DFT results

When interstitial C in β-Ga2O3 (space group C2/m) (charge +1, spin 1/2, about C1 symmetry, nucleus: Ga with 6 O at 1.92 to 2.14 Å, 4.58 Å from the atom with the most spin) is calculated with DD-PBE0 on HSE06 geometries (remark: this charge is never the stable one; the isotropic part lacks core polarization), the A_iso(⁶⁹Ga) is 48.7 MHz and the ⁶⁹Ga anisotropic hyperfine parameter b (A∥ = a + 2b) is 1.79 MHz. When the gas-phase conversion of Hf(N(CH₃)₂)4 to Hf(N(CH₃)₂)3(SiHCl₂) by SiH₂Cl₂ with elimination of HN(CH₃)₂ is calculated with transition-state theory with Eckart tunneling on PW6B95-D3(BJ)//ωB97X-D3(BJ) (remark: not checked against measurements; part of the path wasn't followed, so the barrier may be higher), the log10 k at 100 °C (high-pressure limit, k in cm³ molecule⁻¹ s⁻¹) is -24.1, the log10 k at 200 °C (high-pressure limit, k in cm³ molecule⁻¹ s⁻¹) is -22.3, the log10 k at 300 °C (high-pressure limit, k in cm³ molecule⁻¹ s⁻¹) is -21.0 and the log10 k at 400 °C (high-pressure limit, k in cm³ molecule⁻¹ s⁻¹) is -20.2. We ran RPBE on r2SCAN geometries on Liᵢ diffusion in ruthenium monosilicide (RuSi) (space group Pm3̄m, No. 221) (remark: not checked against measurements) and found that its Em (3D) is 0.39 eV, its formation energy of the highest transition state for Li migration, referenced to bulk Li is 5.18 eV, its ΔE (true interstitial − most stable form, on a host atom's site) is 0.34 eV and its Em for the direct interstitial mechanism, solute never residing on a host site is 0.19 eV. We ran transition-state theory with Eckart tunneling on PBE0-D3(BJ)//ωB97X-D3(BJ) on the gas-phase ligand exchange Ga(CH3)3 + GeH4 → GaH(CH3)2 + GeH3CH3 (remark: not checked against measurements) and found that its log10 k at 100 °C (high-pressure limit, k in cm³ molecule⁻¹ s⁻¹) is -31.6, its log10 k at 200 °C (high-pressure limit, k in cm³ molecule⁻¹ s⁻¹) is -27.8, its log10 k at 300 °C (high-pressure limit, k in cm³ molecule⁻¹ s⁻¹) is -25.2 and its log10 k at 400 °C (high-pressure limit, k in cm³ molecule⁻¹ s⁻¹) is -23.4. When F on O's site next to Zr on La's site in hexagonal La2O3 (space group P-3m1) (charge +1, spin 1/2, on the O site with 6 La at a mean 2.73 Å, about C1 symmetry, nucleus: F with 5 La at 2.62 to 2.92 Å and 2 O at 2.95 to 3.00 Å, part of the defect, 3.32 Å from the atom with the most spin) is calculated with r2SCAN on HSE06 geometries, the N↑ − N↓ in the atom's Voronoi cell is 0.004 electrons. We ran r2SCAN on the point defect Au_C in 3C-silicon carbide (charge +2, 1 unpaired electron) (remark: rough, as its electronic state depends on the k-points; its structure depends on the supercell's size) and found that its separation between the gold atom and each of its 4 nearest silicon atoms is 2.30 Å and its Au–Si bond-stretching stiffness for each of the 4 Si atoms closest to Au is 11.0 eV/Å². We ran PBEsol on HSE06 geometries on the V_P–Hᵢ center in zincblende indium phosphide (space group F4̄3m, No. 216) (charge +1, spin 1/2, about Cs symmetry, nucleus: H with 2 In at 2.03 Å, part of the defect, 3.34 Å from the atom with the most spin) (remark: this charge is never the stable one) and found that its A_iso(¹H) is 40.6 MHz, its ¹H anisotropic hyperfine constant b (A∥ = a + 2b) is 2.18 MHz and its N↑ − N↓ in the atom's Voronoi cell is 0.085 electrons. We ran r2SCAN on an O atom (bonded to 2 In and 1 Ga; 2.97 Å from the defect) at interstitial H (charge -1; as H on metal; nearest metals Zn at 1.7 Å, Zn at 1.7 Å, Ga at 2.6 Å, Ga at 3.1 Å and In at 3.3 Å) in amorphous indium gallium zinc oxide with an atomic ratio of In:Ga:Zn = 1:4:1 (remark: such values missed their lab check; a learned potential made the glass; usually not the lowest form at this charge; the sign means little, as η is near 1) and found that its ¹⁷O QCC (C_Q) is -5.53 MHz and its asymmetry ηQ of the quadrupole coupling tensor is 0.93. When hydroxyl-terminated monoclinic-phase HfO₂(001) carrying 7.6 bridging OH groups per nm², after 1.9 OH groups per nm² were each replaced by one Br (1.05 nm² cell) is calculated with r2SCAN+rVV10 (remark: from a provisional projection), the bond-averaged ICOHP for intact back bonds from surface Hf with 1 added Br to neighboring O, after modification is -5.04 eV. When interstitial H near the interface of orthorhombic HfO2(100) on amorphous SiO2 (2.8 Å into the amorphous SiO2 from interface 2, bonded to 1 O at charge +1, bonded to 1 Hf + 1 Si at charge -1) is calculated with HSE06 (remark: one site in one model; its depth differs with its charge; this method missed its lab check; includes rebonding), the total mass-weighted displacement, +1/-1 is 6.9 amu^½ Å. We ran RPBE//rev-vdW-DF2 on the NiI₂ adsorbate on a Ni/Si-terminated NiSi(010) slab (bulk axes b < a < c) (remark: the same calculation in rev-vdW-DF2 missed its lab check on binding energies) and found that its ΔG_ads (harmonic approximation, 200 °C, 10 Pa) is -1.61 eV, its ΔG_ads (harmonic approximation, 300 °C, 10 Pa) is -1.34 eV and its ΔG_ads (harmonic approximation, 400 °C, 10 Pa) is -1.06 eV. We ran DD-PBE0 on HSE06 geometries on the point defect Hg_Si in β-silicon nitride (charge 0, spin 1, about Cs symmetry, nucleus: Si with 4 N at 1.71 to 1.74 Å, 4.19 Å from the atom with the most spin, mean of 2 alike) and found that its N↑ − N↓ in the atom's Voronoi cell is -0.001 electrons. We ran r2SCAN on HSE06 geometries on Ca on Al's site next to F on O's site in alpha-Al2O3 (space group R-3c) (charge +2, spin 1, about C1 symmetry, nucleus: O with 3 Al at 1.86 to 1.96 Å, 1 O at 2.13 Å and 1 Ca at 2.14 Å, 2.13 Å from the atom with the most spin, mean of 2 alike) (remark: in a test radical the isotropic part was over 25% off the all-electron value) and found that its ¹⁷O A_iso is -40.3 MHz and its ¹⁷O dipolar hyperfine coupling T (A∥ = a_iso + 2T) is -33.9 MHz. We ran RPBE//rev-vdW-DF2 on the reaction AlH3(N(CH3)3)* → AlH3* + N(CH3)3* on Al/Cu-terminated θ-CuAl2(101) (remark: this method puts whole depositions too far uphill; a bond is so stretched that an adsorbate may be little more than its pieces) and found that its reaction energy with each species adsorbed separately is -0.02 eV. We ran rev-vdW-DF2 on CH₃O adlayer on the Co/Si-terminated CoSi₂(110) surface (1.21 nm² cell) (remark: not checked against measurements) and found that its average formation energy per adsorbate at a coverage of 0.8 nm⁻², relative to gas-phase CH₄, H₂O and H₂ is -0.17 eV, its average formation energy per adsorbate at a coverage of 3.3 nm⁻², relative to gas-phase CH₄, H₂O and H₂ is -0.08 eV, its average formation energy per adsorbate at a coverage of 4.9 nm⁻², relative to gas-phase CH₄, H₂O and H₂ is 0.07 eV, its average formation energy per adsorbate at a coverage of 6.6 nm⁻², relative to gas-phase CH₄, H₂O and H₂ is 0.15 eV, its average formation energy per adsorbate at a coverage of 8.2 nm⁻², relative to gas-phase CH₄, H₂O and H₂ is 0.30 eV and its average formation energy per adsorbate at a coverage of 9.9 nm⁻², relative to gas-phase CH₄, H₂O and H₂ is 0.53 eV. We ran r2SCAN on the (001) facet of silica (SiO₂) (space group P4₁2₁2, No. 92) (α-cristobalite structure, 20.7 Å slab, cut between atomic planes 0.79 Å apart, with O outermost on both sides, reconstructed in a cell of 4.97 × 9.94 Å) (remark: may depend on the slab's thickness; the slab may have begun to change phase, so it may depend on the thickness; may be a surface state) and found that its energy to raise an electron from the highest filled state to the vacuum level is 8.44 eV.